niobium tungsten oxide (Nb12WO33) in C2, -1% biaxial strain in the (100) plane
functional: LDA
computed E_g^dir: 2.147 eV

yttrium gallium oxide (YGaO3) in P4mm, on the lattice of BiGaO3
functional: HSE06+D3
computed E_g^dir: 5.008 eV
harmonic average of the effective mass of holes over crystal directions: 0.951 m_e